- wurtzite Zn0.67Mg0.33O with Sc on 8.33% of the cation sites and compensating vacancies on 4.17% of the cation sites, stress-free, one quasi-random Zn26Mg16Sc4O48 cell, uniform polarization reversal through the layered hexagonal structure: GGA-PBEsol spontaneous polarization (half the charge switched along c) 66.0 μC/cm²
- w-GaN:Gd with Gd at 33.3% of cation sites, biaxially strained (+2%) (0001) film, single Ga32Gd16N48 SQS, coherent polarization reversal through the layered hexagonal phase: r²SCAN spontaneous polarization (half the charge switched along c) 97.8 μC/cm²
- wurtzite Zn0.67Mg0.33O with Al on 12.5% of the cation sites and compensating vacancies on 6.25% of the cation sites, stress-free, one quasi-random Zn23Mg16Al6O48 cell, uniform polarization reversal through the layered hexagonal structure: r²SCAN spontaneous polarization (half the charge switched along c) 80.3 μC/cm²
- wurtzite AlN in which Mg replaces 6.25% of the cations and 2.08% of the N sites are left vacant for charge compensation, fully relaxed, one Al45Mg3N47 SQS, uniform switching through the layered hexagonal (P6_3/mmc) structure: LDA spontaneous polarization (half the charge switched along c) 128.4 μC/cm²
- noncentrosymmetric orthorhombic Pca2₁ polymorph of Hf0.5Zr0.5O2, (101) epitaxial film, biaxial strain of -3%, alloy modelled by one Hf16Zr16O64 SQS, spatially uniform switching where the spacer layers turn polar and the polar layers turn into spacers: r2SCAN+rVV10 (remark: not checked against measurements) spontaneous polarization (half the charge switched along c) 60.1 μC/cm², spontaneous polarization (normal to the film) 44.5 μC/cm²